An O atom (bonded to 1 In and 2 Ga at 1.84 to 2.23 Å) in amorphous In-Ga oxide (In:Ga = 1:1) (defect-free, quenched sample 3) was studied in HSE06 on r2SCAN geometries (remark: such values missed their lab check; a learned potential made the glass), where its ¹⁷O quadrupolar coupling constant C_Q equals 5.59 MHz.
Within RPBE//rev-vdW-DF2, the reaction SiH4* → SiH3* + H* on Ni-terminated δ-Ni2Si(100) (axes b < a < c) precovered with 1.9 (EtCp) per nm² (1.57 nm² of surface per periodic cell) (remark: not checked against measurements; it may split as it lands) is found to have a ΔE of reaction with adsorbates at infinite separation of 0.41 eV.
splitting of chemisorbed SiH₃ into adsorbed SiH₂ and a hydrogen adatom on Si-terminated MoSi₂(112) with the tetragonal structure was studied in harmonic transition-state theory on optB88-vdW//rev-vdW-DF2 (remark: the same calculation in rev-vdW-DF2 missed its lab check on barriers; the saddle has no imaginary mode on a rigid slab), where its lg(k_fwd/s⁻¹) at 200 °C equals 7.5, its lg(k_fwd/s⁻¹) at 300 °C equals 8.2, its lg(k_fwd/s⁻¹) at 400 °C equals 8.7 and its lg(k_rev/s⁻¹) at 300 °C, site-normalised, unit coverages equals 6.6.
Within r2SCAN+rVV10, the reaction OctPO3H2 → C8H18O3P* + H* (by C-H scission; OctPO3H2 = octylphosphonic acid) on clean Mo(110) (cell footprint 1.54 nm²) is found to have a dTS(C–H) of the bond cleaved in the reaction of 1.56 Å and a lower limit on the imaginary-mode wavenumber at the TS of 1119 cm^-1.
Within harmonic transition-state theory on optB88-vdW//rev-vdW-DF2, the reaction TaH* → Ta* + H* on N-terminated ε-TaN(10-11) (remark: the same calculation in rev-vdW-DF2 missed its lab check on barriers) is found to have a lg(k_fwd/s⁻¹) at 200 °C of 6.5, a lg(k_fwd/s⁻¹) at 300 °C of 7.7, a lg(k_fwd/s⁻¹) at 400 °C of 8.5 and a lg(k_rev/s⁻¹) at 300 °C, site-normalised, unit coverages of 9.1.
Within HSE06 on r2SCAN+rVV10 geometries, zinc blende GaN with Ca on 4.17% of the cation sites and Hf on 4.17% of the cation sites (stress-free, one quasi-random Ga44Ca2Hf2N48 cell) (remark: not checked against measurements) is found to have an energy difference from the wurtzite phase, E − E_wurtzite of 39.6 meV per formula unit.
Within DLPNO-CCSD(T)/CBS//B3LYP-D4 plus ωB97M-V/SMD solvation, the aqueous cleavage of the Ga-N bond of [Ga(OH)3-NH2]⁻ (a cluster model of GaN in an alkali) by F⁻ (3 additional explicit waters, etchant concentration 1 mol/L, via initial coordination of the entering group to the metal) (remark: this method missed its lab check; continuum solvation is poor at so high a charge; includes the metal's uptake of water; the metal may hold too few waters) is found to have a Gibbs energy change ΔG for forming the prereaction complex from the separated reactants at 25 °C of 22.6 kJ mol⁻¹, a G(TS1) − G(separated reactants) for Ga–F formation at 25 °C of 58.8 kJ mol⁻¹, a Gibbs free energy change from the separated reactants to the bond-intact intermediate bearing a new non-water ligand on the metal center at 25 °C of 42.4 kJ mol⁻¹, a G_rel(TS2) at 25 °C (Ga–N bond rupture, isolated reactants = 0) of 44.6 kJ mol⁻¹ and a relative free energy of the product complex (PC) at 25 °C, with the sum of the isolated reactants set to zero of 28.5 kJ mol⁻¹.
Within ωB97M-V/SMD//B3LYP-D4, the first intermediate in the aqueous cleavage of the Si-Si bond of SiH2-SiH2 in the ring SiH2(SiH2)3 (a cluster model of amorphous silicon) by F⁻ (3 further explicit waters, etchant at 1 mol/L, associative path; at this point: adduct) is found to have a Wiberg bond index (WBI) for the Si-Si bond to the departing group of 0.79, an intrinsic atomic orbital (IAO) charge on the Si center of 0.51 e, an IAO atomic charge on the departing Si atom of 0.04 e and a WBI of the newly formed Si–F bond of 0.28.
Within LAK ΔSCF on r2SCAN geometries, a Zn atom (with a share of the trapped electrons; neighbours O at 1.94, 2.00 and 2.36 Å; nearest metal Ga at 2.42 Å; 1.54 Å from the defect) at an O vacancy (charge 0; the missing O was bonded to 1 Ga and 3 Zn; nearest metals Ga at 1.5 Å, Zn at 1.5 Å, Zn at 2.6 Å, Zn at 2.7 Å and Ga at 3.6 Å) in amorphous InGaZnO4 (remark: not checked against measurements; a learned potential made the glass) is found to have a Zn 2p core-level binding energy shift relative to the Zn average in the defect-free film of 0.41 eV.
the reaction RuF4* → RuF3* + F* on Al-terminated RuAl(100) precovered with 7.4 C per nm² (1.07 nm² cell) was studied in harmonic transition-state theory on rev-vdW-DF2 (remark: this method missed its lab check on clean surfaces' barriers; the surface itself rearranges; the layer rearranges into a lower form than its reference; the layer has a lower arrangement that the search missed; the search may have missed a lower arrangement of the layer; may be too fast, as any rise to the separated fragments isn't counted; further bonds break past the saddle), where its lg(k_rev/s⁻¹) at 300 °C, site-normalised, unit coverages equals 7.0.
Within r2SCAN+rVV10//rev-vdW-DF2, the reaction SiHCl* → SiH* + Cl* on Si-terminated NbSi2(10-12) (remark: the same calculation in rev-vdW-DF2 missed its lab check; the saddle is mainly another motion than the bond's breaking) is found to have an ETS − EIS, with the adsorbed reactant as initial state of 0.44 eV.
Within ωB97X-D3(BJ), the reactant complex of the gas-phase reaction Ru(C2H5)Cp(CO) + B(OH)(OSiH3)2 → RuH(OB(OSiH3)2)(C2H5)Cp(CO) (singlet; second reactant: a molecular model of boron's hydroxyl; surface modeled: silica) is found to have an entropy difference ΔS vs. free reactants (298 K, 1 bar) of -173.5 J/(mol K) and a Hirshfeld partial charge summed over the first reactant's atoms of 0.10 e.
The etch step (*Si)3SiF + HF(g) + HF(g) → (*Si)2SiF2 + *SiH + HF(g) (HF breaking the Si-Si back bond, with a second HF as the proton's relay) on Si(111), with one H on each top Si atom (1.15 nm² cell) was studied in ωB97M-V//r2SCAN+rVV10 (remark: r2SCAN+rVV10 missed its lab check on barriers), where its activation barrier relative to the adsorbed state equals 2.12 eV, its transition state energy with respect to the separated reactants equals 1.44 eV and its ETS − E_products(ads) equals 2.33 eV.
Within HSE06-D3(BJ)//r2SCAN+rVV10, the reaction O-SiMe3* + N2O → O-SiMe2(OMe)* + N2 (oxidant's insertion; following O-H* + SiMe3(NMe2) → O-SiMe3* + HNMe2; the grafted Si is bonded to one O of the surface) on α-cristobalite SiO₂(101) with 4.9 Q3 silanols (single Si-OH) per nm² (cell cross-section 1.63 nm² parallel to the surface) (remark: not checked against measurements) is found to have an adsorption energy of the reactant before it reacts (negative values mean binding) of -0.28 eV, an E_rxn (separated products vs. separated reactants) of -3.11 eV, a reaction energy ΔE, separated reactants → separated products, at the most favorable site found of -3.16 eV, a reaction energy from separated reactants to adsorbed products, before desorption of -3.27 eV and an energy of desorption of the gaseous product of 0.16 eV.
the dissociation of adsorbed SiCl₂N(CH₃)₂ into adsorbed N(CH₃)₂ and SiCl₂ on the Si-terminated C54 TiSi₂(111) surface was studied in harmonic transition-state theory on rev-vdW-DF2 (remark: this method missed its lab check on barriers), where its lg(k_fwd/s⁻¹) at 200 °C equals 6.7, its lg(k_fwd/s⁻¹) at 300 °C equals 8.0, its lg(k_fwd/s⁻¹) at 400 °C equals 8.9 and its lg(k_rev/s⁻¹) at 300 °C, site-normalised, unit coverages equals 10.6.
Within r2SCAN+rVV10, a loss peak (mostly the scissor of NH2 bonded to Al) in the infrared difference spectrum (after less before, reacting groups only, field normal to the surface, 20 cm-1 line width) of the step N-H* + MoO2Cl2 → N-MoO2Cl* + HCl on AlN(10-10) fully covered with Al–NH₂ and N–H groups (one adsorbate per top-layer Al or N) (cell covering 0.9 square nanometres) (remark: not checked against measurements; the product may have lower forms) is found to have an IR intensity loss per cell (equivalent single line of the same peak height) of 86 km/mol.
Within ωB97M-V//r2SCAN+rVV10, the reaction Hf(tfac)* + Htfac(g) → Hf(tfac)2* + H* (on O) (tfac = trifluoroacetylacetonate) at a top Hf atom (originally bonded to 6 O) on pristine monoclinic HfO₂(-111) (simulation cell with a 1.31 nm² cross-section parallel to the surface) (remark: not checked against measurements; a state may be metastable) is found to have a ΔE_uptake of the ligand of -2.46 eV.
the reaction cyclo[CH2CH2CH2CH2CH2]* → cyclo[CH2CH2CH2CH2CH]* + H* on Hf/N-terminated HfN(100) was studied in rev-vdW-DF2 (remark: the program warned about an electronic state), where its C-H bond length in the transition state (breaking bond) equals 1.59 Å, its abs(ν_imag) at the TS, rigid slab equals 1067 cm^-1, its q_ads(TS), net Bader charge equals -0.64 e and its ΔE_ZPE‡ for the forward reaction equals -0.15 eV.
Within ωB97M-V//ωB97X-D3(BJ), gaseous RuOF2 (name: difluorooxoruthenium) is found to have a triplet energy relative to the singlet (without ZPE) of 0.16 eV.
Within rev-vdW-DF2, cyclo[CCCHCHCH] adsorbed on Si-terminated ZrSi2(021) (axes c < a < b) (remark: this method missed its lab check) is found to have a ΔE_form (ref. CH₄(g) and H₂(g)) of 5.29 eV.
SiI3N(C(CH3)(NCH(CH3)2))(CH(CH3)2) adsorbed on Si-terminated CoSi2(111) was studied in RPBE//rev-vdW-DF2 (remark: the same calculation in rev-vdW-DF2 missed its lab check; a lower, chelated state may have been missed), where its adsorption energy E_ads (negative = bound) equals 1.05 eV and its formation energy with respect to gaseous CH₄, NH₃, SiH₄, HI and H₂ equals 7.56 eV.
gaseous SeO2F2 (name: difluorodioxoselenium) was studied in B2GP-PLYP-D3(BJ)//ωB97X-D3(BJ) (remark: not checked against measurements), where its vertical IP equals 13.36 eV, its IE_ad equals 12.73 eV, its VEA equals 0.83 eV and its anion vertical detachment energy equals 4.77 eV.
Cu on Ti's site in RuTi (Pm-3m) was studied in optB86b-vdW on r2SCAN geometries (remark: not checked against measurements; may not be converged with the cell's size), where its Cu impurity formation energy, referenced to bulk Cu and bulk Ti equals 1.66 eV.
Within rev-vdW-DF2, Si-terminated tetragonal WSi₂(112) with an adlayer of F atoms (1.24 nm² of surface per periodic cell) (remark: not checked against measurements; the surface itself rearranges; may be far too high, as forms that rebuild the surface were set aside) is found to have an average formation energy per adsorbate with respect to F₂ gas, 19.3 adsorbates/nm² of -3.73 eV and an average formation energy per adsorbate with respect to F₂ gas, 23.3 adsorbates/nm² of -3.55 eV.